Crystal; Space group; Case; Method; Remark; Result
zinc-blende InP; F-43m; Cd on In's site next to Sn on In's site, charge 0, atom: Cd with 4 P at 2.54 to 2.58 Å, part of the defect; PBEsol ΔSCF on r2SCAN geometries; "such values missed their lab check, which had only other elements; one k-point can split like atoms by about 0.3 eV"; Cd 3d core-level binding energy shift relative to substitutional Cd on the In site in charge state -1 0.28 eV
wurtzite GaN; P63mc; Cd on Ga's site next to O on N's site, charge 0, atom: Cd with 3 N at 2.16 Å and 1 O at 2.28 Å, part of the defect; PBEsol ΔSCF on r2SCAN geometries; such values missed their lab check, which had only other elements; Cd 3d core-level binding energy shift relative to substitutional Cd on the Ga site in charge state -1 0.78 eV
CdTe; -; As(Te) defect, charge -1, atom: Cd with 1 As at 2.59 Å and 3 Te at 2.89 Å, 2.6 Å from the defect; PBEsol ΔSCF on r2SCAN geometries; such values missed their lab check, which had only other elements; Cd 3d core-level shift relative to the perfect crystal -0.53 eV